DFT results

Q: What does CCSD(T)//ωB97X-D3(BJ) give for gas-phase dissociative attachment (e + RuCl2(CO) → CO + RuCl2⁻) (remark: not checked against measurements)?
A: The thermochemical threshold energy at 0 K is -1.46 eV.

Task: estimate the r2SCAN+rVV10 result for the etch step (*O)2TiF2 + HF(g) → (*O)TiF3 + *OH (HF breaking the Ti-O back bond; once the site has reacted with 1 HF; Ti in place of the reacting Si atom; the site also has a dative bond to *OH) on SiO2(101) surface in the α-cristobalite phase with a silanol number of 4.9 OH/nm² (single silanols) (1.63 nm² supercell).
Answer: highest occupied level of the slab (before the step, relative to vacuum) -8.30 eV, lowest unoccupied level of the slab (before the step, relative to vacuum) -3.74 eV and change in the cell's outward dipole (with the products adsorbed, from the surface before the step) 0.29 e Å